DFT results

formula  space group  functional  remark  alloy formation enthalpy from the Cm parent compounds Na2PbGeSe4 and Na2PbGeTe4 [meV per atom]
PbNa2GeTe2Se2  Fmm2  rev-vdW-DF2  doubtful: it includes the strain energy of another functional's geometry  0.300